AlLiS₂ (#166), (101̄7) surface plane | r²SCAN+rVV10 | surface energy 0.6 J/m²
ThH2S (Pmmn), (021) surface | r²SCAN | surface energy 0.9 J/m²
Sc₈CaSiS₁₀ (#2) | r²SCAN | density 3.07 g/cm³ | energy above competing phases 41 meV/atom | cohesive energy 5.50 eV/atom | states at Fermi level 0.26 per eV per atom
orthorhombic TiGdO₃, (100) surface plane | r²SCAN | surface energy 1.3 J/m²
VS2 (P3) | r²SCAN+rVV10 | barrier to sliding 0.24 meV/Å² | barrier to sliding, at the harder gap if there are two 0.25 meV/Å²
Ce₂BaO₄ (#62) | r²SCAN | volume 17 Å³ per atom
FeMnSi₂As₂ (#12) | r²SCAN | density 5.34 g/cm³ | energy above competing phases 225 meV/atom | cohesive energy 3.90 eV/atom | states at Fermi level 0.24 per eV per atom
In₂Ca₃S₄ (#164), (0001) surface plane | r²SCAN+rVV10 | surface energy 0.2 J/m²
ScTi3O8 (P-1) | r²SCAN+U | density 3.65 g/cm³ | energy above competing phases 107 meV/atom
Ta₂TiSc₂N₅ (#166) | r²SCAN (remark: the magnetic order is undecided) | net magnetic moment 0.1 μB per atom
Ge11Si5O32 (Cmmm) | r²SCAN | density 5.70 g/cm³ | energy above competing phases 59 meV/atom | cohesive energy 5.40 eV/atom
BaSrI4 (P212121), (101) surface | r²SCAN+rVV10 (remark: perhaps lowered by a distortion) | surface energy 0.3 J/m²
IrCa₃N (#63), (021) surface plane | r²SCAN (remark: perhaps lowered by a distortion) | surface energy 0.8 J/m²
Sc₃O₂Se₂ (#166), (101̄1) surface plane | r²SCAN | adsorption energy of whole NH3 in r2SCAN -1.03 eV
FeCaB₄ (#55) | r²SCAN | shear modulus 184 GPa | Young's modulus 414 GPa
Fe₂BaAs₂ (#139) | r²SCAN | density 6.15 g/cm³ | energy above competing phases -90 meV/atom | cohesive energy 4.11 eV/atom | states at Fermi level 0.09 per eV per atom